Simulation summary

Calculations on La<sub>2</sub>O<sub>5</sub>Se (space group Pc) with DFT (r2SCAN) (remark: signs depend on the cell's orientation) yield a Pockels coefficient r<sub>31</sub> of 2.08 pm/V, a Pockels coefficient r<sub>11</sub> of 1.35 pm/V, a Pockels coefficient r<sub>33</sub> of 1.06 pm/V, a Pockels coefficient r<sub>13</sub> of 0.67 pm/V, a Pockels coefficient r<sub>51</sub> of 0.43 pm/V and a Pockels coefficient r<sub>53</sub> of 0.29 pm/V.